Within PBE0@PBE, the (010) surface of Ta2O5 (Cmmm) (19.7 Å film) is found to have an ionization potential of 7.24 eV.